{"formula": "first intermediate in the aqueous cleavage of the Si-Sb bond of SiH2(OH)-SbH2 (a cluster model of antimony-doped silicon) by F⁻ with NH4⁺", "case": "3 further explicit waters, etchant at 1 mol/L, its parts already together, associative path; at this point: adduct", "xc": "B3LYP-D4/C-PCM", "internuclear distance of the scissile Si–Sb bond to the leaving group [Å]": 2.860, "new Si–F bond length [Å]": 1.745, "∠(new bond, bond to LG) [°]": 177}
{"formula": "rhombohedral lanthanum aluminium oxide", "case": "fluorine at the oxygen position neighboring the aluminum vacancy, most favourable atomic arrangement for each defect charge", "xc": "r²SCAN", "remark": "rough, as the host's stress is far from linear; not checked against measurements", "lowest principal value of the defect elastic dipole, q = -2, Fermi energy at the valence-band maximum (expansion positive) [eV]": 6.4, "middle eigenvalue of the elastic dipole tensor, charge state -2, EF at the valence band maximum (positive for lattice expansion) [eV]": 8.6, "maximum principal elastic dipole, charge -2, EF − E_VBM = 0 (positive for expansion) [eV]": 9.9}
{"formula": "amorphous In-Ga-Zn-O (In:Ga:Zn = 5:1:3)", "case": "O atom (bonded to 1 In, 1 Ga and 1 Zn; 3.93 Å from the defect) at interstitial H (charge -1; as H on metal; nearest metals Zn at 1.7 Å, In at 1.9 Å, Zn at 2.6 Å, In at 3.2 Å and In at 3.3 Å)", "xc": "HSE06 on r2SCAN geometries", "remark": "such values missed their lab check; a learned potential made the glass; usually not the lowest form at this charge; includes a lasting rearrangement of the glass", "C_Q (e²qQ/h) of ¹⁷O [MHz]": 4.63}
{"formula": "gaseous SbCl2Br", "case": "name: bromodichloroantimony", "xc": "binary-encounter-Bethe (BEB) theory on G0W0 levels//ωB97X-D3(BJ)", "remark": "not checked against measurements", "kiz (Maxwellian, Te = 2 eV) [m³/s]": 4e-16, "kiz (Maxwellian, Te = 3 eV) [m³/s]": 3.6e-15, "kiz (Maxwellian, Te = 5 eV) [m³/s]": 2.4e-14, "kiz (Maxwellian, Te = 10 eV) [m³/s]": 1.2e-13}
{"formula": "reaction of OH⁻ with Si(CH2NH2)(OH)2-OSiH3 in water that breaks the Si-O bond (cluster model of a low-k film or silane monolayer)", "case": "plus 3 explicit H2O, etchant conc. 1 M, proceeding associatively", "xc": "LC-ωPBE-D3(BJ)/SMD//B3LYP-D4", "remark": "this method missed its lab check", "free energy of the pre-reaction complex with respect to the isolated reactants at 25 °C [kJ/mol]": -15.0, "relative Gibbs energy of TS1 (Si-O bond forming and H transfer, 25 °C, separated reactants taken as zero) [kJ/mol]": 48.7, "Gibbs free energy change for forming the intermediate adduct from the separated reactants at 25 °C [kJ/mol]": 14.8, "ΔG of TS2 vs. separated reactants (Si–O cleavage, 25 °C) [kJ/mol]": 33.1, "relative free energy of the product complex (PC) at 25 °C, with the sum of the isolated reactants set to zero [kJ/mol]": -3.7}
{"formula": "ZrN", "sg": "Fm-3m", "case": "randomly placed Mo atoms on Zr sites, 12.0 per 100 lattice sites, or 24% of the Zr sites, atoms at rest, averaged over directions", "xc": "r2SCAN + Kubo-Greenwood on PBEsol geometries", "residual (zero-temperature) resistivity [μΩ-cm]": 256, "concentration-normalised residual resistivity of the defects [μΩ cm per % of sites]": 21}
{"formula": "hafnon (hafnium(IV) silicate)", "case": "phosphorus at the silicon position neighboring phosphorus at the silicon position, most favourable atomic arrangement for each defect charge", "xc": "HSE06", "remark": "the pair may not be bound; not checked against measurements", "trap level Et − Ev (0/2-) [eV]": 6.03, "pressure coefficient of ε(0/-2) − EV [meV/GPa]": 19, "shift per unit pressure of the (0/-2) trap depth measured from the conduction band edge, EC − ET [meV/GPa]": 5}
{"formula": "Si-N bond breaking by acid hydrolysis (H3O⁺ in water, Si3N4 cluster model SiF3-N(SiH3)2)", "case": "1 further explicit water, etchant at 1 mol/L, associative path", "xc": "PBE0-D3(BJ)/SMD//B3LYP-D4", "remark": "this method missed its lab check; with so few waters the separated reactants lie too high, so the etchant seems too reactive", "free energy of the pre-reaction complex with respect to the isolated reactants at 25 °C [kJ/mol]": 29.5, "ΔG of TS1 for Si-O bond formation at 25 °C with respect to the separate reactants [kJ/mol]": 93.7, "ΔG of the first intermediate (adduct) vs. separated reactants at 25 °C [kJ/mol]": 82.8, "Gibbs free energy of the second transition state (H transfer) relative to the separated reactants at 25 °C [kJ/mol]": 87.5, "relative free energy at 25 °C of the adduct formed as the second intermediate, with the sum of the isolated reactants set to zero [kJ/mol]": 41.5, "relative Gibbs energy of TS3 (Si-N scission and H transfer, 25 °C, separated reactants = 0) [kJ/mol]": 62.8}
{"formula": "WCl5 on clean Pt(111)", "case": "molecular adsorption, coverage 0.94 nm⁻²", "xc": "r2SCAN+rVV10", "remark": "the program warned about an electronic state", "d_min(W_ads-Pt_surf) [Å]": 2.52, "d_min(Cl_ads-Pt_surf) [Å]": 2.39, "largest change in W-Cl bond length on adsorption [Å]": 0.297}
{"formula": "MoSi2", "sg": "I4/mmm", "case": "O migration by the interstitial mechanism, at the highest saddle for diffusion within the (001) plane, O next to 2 Si and 1 Mo", "xc": "r²SCAN", "Bader charge on O [e]": -1.66, "O Bader volume [Å^3]": 9.3}
{"formula": "adsorbed Ti3 cluster on otherwise adsorbate-free wurtzite ZnO(10-10)", "case": "putative global minimum, including any reaction with the surface", "xc": "rev-vdW-DF2", "remark": "the same calculation in r2SCAN+rVV10 missed its lab check; may include a change of the surface itself; an atom lies within the surface; it reacts with the surface, and a lower structure may well be missing", "energy released per atom when isolated adatoms aggregate into the cluster (positive if exothermic) [eV]": -0.22, "energy per metal atom referenced to the bulk phase of the metal [eV]": -2.73}
{"formula": "zero-bias MIM junction of FE Hf0.5Zr0.5O2(001) (Pca2_1) with Mo(110) on both sides", "case": "8 cation planes thick, ordered alloy, bcc Mo strained to fit the film, single domain, polarization counted from cubic fluorite, with In in place of all the outermost cations and 1/2 O removed for each outermost cation at its top interface, polarized toward the top interface", "xc": "LDA on r2SCAN+rVV10 geometries", "remark": "not checked against measurements; an interface reacted", "internal electric field along the film normal (positive along the polarization) [MV/cm]": 3.2}
{"formula": "hexagonal La2O3", "sg": "P-3m1", "case": "Al on La's site next to Sr on La's site, charge 0, spin 1/2, about C1 symmetry, nucleus: La with 7 O at 2.33 to 2.70 Å, 2.63 Å from the atom with the most spin", "xc": "DD-PBE0 on HSE06 geometries", "remark": "a lower, rearranged state exists", "Voronoi spin population of the atom [electrons]": 0.013}
{"formula": "gas-phase silylation Pt(MeCp)(CH3)3 + SiHCl3 → Pt(SiCl3)(MeCp)(CH3)2 + CH4", "xc": "ωB97M-V//ωB97X-D3(BJ)", "Eckart tunneling coefficient of the highest-lying transition state at 100 °C": 1.2, "Eckart tunneling coefficient of the highest-lying transition state at 200 °C": 1.1, "Eckart tunneling coefficient of the highest-lying transition state at 300 °C": 1.1, "Eckart tunneling coefficient of the highest-lying transition state at 400 °C": 1.1}
{"formula": "solid Cu(C5H2F7N2)2 (C5H2F7N2 has SMILES N=C(C(F)=C([NH-])C(F)(F)F)C(F)(F)F)", "case": "molecular crystal, space group P-1, 4 formula units per primitive cell", "xc": "r2SCAN-D4//rev-vdW-DF2", "remark": "the same calculation in rev-vdW-DF2 missed its lab check on differences between like compounds; melting and decomposition are ignored; this method overstates metal-organics' vapor pressures, on average over tenfold", "log10 vapour pressure (Pa) at 25 °C": -3.3, "log10 vapour pressure (Pa) at 50 °C": -1.7, "log10 vapour pressure (Pa) at 100 °C": 0.9, "log10 vapour pressure (Pa) at 150 °C": 2.8, "sublimation point at 1 Torr [K]": 404}
{"formula": "Si–Cl bond cleavage by F⁻ in Si(SiH3)3–Cl (a cluster model of halogen-etched silicon) in aqueous solution", "case": "plus 3 explicit H2O, etchant conc. 1 M, proceeding associatively", "xc": "LC-ωPBE-D3(BJ)/SMD//B3LYP-D4", "remark": "this method missed its lab check; no saddle was found, so a constrained structure stands in for it", "ΔG of TS2 vs. separated reactants (Si–Cl cleavage, 25 °C) [kJ/mol]": -9.6}
{"formula": "hafnium zirconate", "sg": "#2", "case": "palladium at the zirconium position, atomically ordered alloy", "xc": "G0W0@r2SCAN + r2SCAN relaxation energies", "remark": "less sure for a partly filled d or f shell; an unsure finite-size correction; the host's gap may be too narrow; not converged with the cell's size; not checked against measurements", "trap level Et − Ev (3-/4-) [eV]": 4.90}
{"formula": "gallium monoarsenide", "case": "boron at the gallium position neighboring zinc at the gallium position, charge -1, Cs symmetry, local vibrational mode: the highest of 3", "xc": "PBEsol at r2SCAN's lattice", "vibrational wavenumber in the harmonic approximation using a cell with 64 sites and a single k point [cm-1]": 527}
{"formula": "near-interface H interstitial at Al2O3 on In0.5Ga0.5As(110)", "case": "0.2 Å into the amorphous Al2O3 from interface 2, the lower (110) face of In0.5Ga0.5As against Al2O3, bonded to 1 As at charge +1, bonded to 1 Al + 1 Ga at charge -1, Fermi level at the VBM of In0.5Ga0.5As, against H2 molecules", "xc": "HSE06", "remark": "one site in one model; not checked against measurements", "defect formation energy E_f for q = +1 [eV]": -0.37}
{"formula": "antiparallel bilayer of MgCl2 on GaS sliding from AbbA BaC to AbbA CbA stacking", "case": "anion positions in capital letters, lowest plane first, strained to remove the lattice mismatch", "xc": "optB86b-vdW", "remark": "not checked against measurements", "lattice constant [Å]": 3.603, "change in electrostatic potential difference across the slab (vacuum above minus vacuum below) [mV]": 21.5, "switchable P_2D (half the absolute change in vertical dipole per area) [pC/m]": 0.095, "peak interlayer shear stress (out of AbbA CbA stacking) [MPa]": 241}
{"formula": "V_As+F near the interface of Al2O3 and As-terminated GaAs(001)", "case": "0.7 Å deep in GaAs, interface 1, top As-terminated GaAs(001)/Al2O3 interface", "xc": "HISS", "remark": "one site in one model; one charge is only metastable; its depth differs with its charge; the same calculation in HSE06 missed its lab check", "+2/0 CTL relative to the GaAs VBM [eV]": -0.02, "+1/0 CTL relative to the GaAs VBM [eV]": -0.82}
{"formula": "m-hafnium(IV) oxide", "case": "zirconium at the hafnium position neighboring interstitial nitrogen, charge 0, spin 1/2, about C1 symmetry, nucleus: O with 3 Hf at 2.04 to 2.15 Å, 2.51 Å from the atom with the most spin", "xc": "HSE06", "remark": "this charge is never the stable one", "¹⁷O isotropic hyperfine coupling constant [MHz]": -14.7, "A_dip(¹⁷O) (A∥ = A_iso + 2A_dip) [MHz]": -8.73, "¹⁷O quadrupole coupling constant [MHz]": 0.91, "EFG asymmetry parameter η": 0.89, "Voronoi spin population of the atom [electrons]": 0.049, "spin-up minus spin-down s occupation in the atom's PAW sphere [electrons]": 0.002}
{"formula": "β-ZrF4(100) with one additional formula unit of ZrF4", "case": "reaction Zr* + 4 F* + 4 CF3COOH(g) → Zr(CF3COO)4(g) + 4 HF(g) at the added Zr atom (originally bonded to 6 F), 1.54 nm^2 surface supercell", "xc": "RPBE//r2SCAN+rVV10", "remark": "r2SCAN+rVV10 missed its lab check on which materials etch", "energy change of the overall reaction per etched atom [eV]": 1.65}
{"formula": "Al3 N4 Y1", "sg": "#8", "case": "silver at the yttrium position, atomically ordered alloy", "xc": "HSE06", "Ag–N nearest-neighbour bond length for charge -2 [Å]": 2.23, "distance of the Ag atom from the lattice site, charge -2 [Å]": 0.15}